First-principles data

* orthorhombic As1 In3 P1 Sb1(0 1 0) slab (Imm2), 8.9 Å thick layer: MACE-MPA-0 (machine-learned potential) surface energy σ 0.43 J/m2
* AlSb (Cmc21), neutral Sb-on-Al antisite, under +1.2% of biaxial strain in the (11-20) plane, 32-atom cell, Al-rich: DFT (PBEsol) (remark: doubtful: it includes the strain energy of another functional's geometry) formation enthalpy 1.61 eV
* cubic Ni1 Si2 (Fm-3m), Mn_Ni, 1 out of 8: DFT (PBE) energy of substitution -0.14 eV
* orthorhombic Co2 Cu3(0 0 1) slab (Immm), 6.3 Å thick layer: DFT (PBEsol) density of states within about 0.2 eV of the Fermi energy 1.421 states/eV per atom, near-E_F spin polarization -77.51 %, largest single-site spin moment (m_max) 1.763 μB
* VNbO4 (Imm2), N substituting for O (next to 1 Nb and 1 V), 25% N: DFT (PBE) density of states within about 0.4 eV of the Fermi energy 0.267 states/eV per atom, near-E_F spin polarization 85.12 %, net spin magnetization integrated over the cell 1 μB, largest single-site spin moment (m_max) 1.021 μB
* monoclinic Nb1 S4 Sn1 (P2/m), two-dimensional (2D) nanosheet, layer count 3: r²SCAN+D3(BJ)-ATM density of states within about 0.2 eV of the Fermi energy 0.435 states/eV per atom
* wurtzite GaN(10-10) slab, 8.4 Å thick layer: HSE06@PBE theoretical bandgap 2.65 eV; vs lab value: bulk GaN (P63mc): band gap 3.4 eV (bulk)
* monoclinic Mo2 S3 Se1 (Pm), two-dimensional (2D) nanosheet, number of layers: 1: DFT-LDA (remark: doubtful) conduction band minimum below the vacuum level 3.85 eV
* monoclinic Al1 As1 Ga3 N2 P1 (Cm): revPBE+D3(BJ) (remark: doubtful) density of states within about 0.4 eV of the Fermi energy 0.078 states/eV per atom
* alpha-Ga2O3(0001) slab, 9.0 Å thick layer: SevenNet-l3i5 (machine-learned potential) surface energy σ 0.85 J/m2
* trigonal Br6 Mn1 Nb1 (P-31m): DFT-LDA (remark: doubtful: it includes the strain energy of another functional's geometry) ΔE_f -1.07 eV atom⁻¹
* GeSi2 (C2/m), (100) surface, 11.8 Å film, hydrogen-capped: optB86b-vdW theoretical bandgap 1.00 eV
* orthorhombic As1 Ga3 P1 Sb1(0 1 0) slab (Imm2), 8.1 Å thick layer: DFT (PBEsol) theoretical minimum direct energy gap 0.574 eV
* cubic Fe(1 1 1) slab (Fm-3m), 3.9 Å thick layer: DFT (PBEsol) average nearest-neighbor distance 2.291 Å, slab thickness d between the centres of the outermost atoms 1.822 Å, shortest interatomic distance d_min 2.291 Å
* rhombohedral Cd1 S1 Se1 Zn1 (R3m), neutral Va_Zn, 28-atom host supercell: HSEsol (remark: doubtful: the step to a band edge, which was taken from another method's bands, may not hold here) theoretical occupied-unoccupied gap 0.128 eV
* trigonal Ga1 In5 P6 (P3m1), neutral Ga_i, 36-atom host supercell: DFT (PBE) (remark: doubtful) net spin magnetization integrated over the cell 0.333 μB, largest single-site spin moment (m_max) 0.017 μB
* Hf2 S2 Se1 Te1, two-dimensional (2D) nanosheet: DFT (PBEsol) (remark: doubtful: the cell and its end members may not have kept one structure) enthalpy of mixing from the two-dimensional end members HfSTe and HfSSe of the same structure type 1.786 meV per atom
* monoclinic Ni3 Sn4(1 1 0) slab (C2/m), 11.6 Å thick layer: optB88-vdW (remark: doubtful: it includes the strain energy of another functional's geometry) surface energy σ 1.20 J/m2
* Li2AgNbS4 (P-42m): DFT (PBEsol) ε_∞ (isotropic average) 3.743, n_∞ (orientational average) 1.935, double refraction (n_e − n_o) 0.299
* monoclinic Al1 Ga3 O6 (Cm): PET-OMAD-S+D3(BJ) (machine-learned potential) cell volume per atom 10.1 Å³ per atom
* orthorhombic InS(0 0 1) slab, 3.9 Å thick layer: DFT (PBEsol) surface energy σ 0.19 J/m2
* BiSb3Te6 (Cm): PBE+D4 (remark: doubtful: it includes the strain energy of another functional's geometry) ΔE_f -0.16 eV atom⁻¹
* hexagonal Hf1 N2 Ta1(11-20) slab (P-6m2), 7.5 Å thick layer: r2SCAN meta-GGA (remark: doubtful: it includes the strain energy of another functional's geometry) surface energy σ 2.55 J/m2
* CdAl2 (Immm), (100) surface, 13.0 Å film: DFT (PBEsol) (remark: doubtful) density of states within about 0.2 eV of the Fermi energy 0.378 states/eV per atom